Computed values

formula, symmetry, case, method, remark, result
trigonal MgSr₂BaSi₂O₈, P-3m1, Al_Mg, r²SCAN with HSE06 band edges, further charges may be stable, ε(+/-) − E_v 6.52 eV; E_c − ε(+/-) 0.14 eV
Y2(CN2)3, R-3c, Ca on Y's site, r²SCAN with HSE06 band edges, further charges may be stable, photoluminescence linewidth at 300 K for recombination of a conduction-band electron with the defect in charge state 0 0.56 eV
VCoSi, Pnma, "(210) surface, ending in Si over V, from the bulk band edges", r²SCAN, -, conduction band minimum below the vacuum level 4.75 eV
aluminum nitride, -, Mg_Al, r²SCAN with HSE06 band edges, further charges may be stable, photoluminescence linewidth at 300 K for recombination of a conduction-band electron with the defect in charge state 0 0.56 eV